Within PBEsol, the (100) surface of Y5SiSe4 (space group I4/m) (18.1 Å film) is found to have a computed energy band gap of 0.00 eV.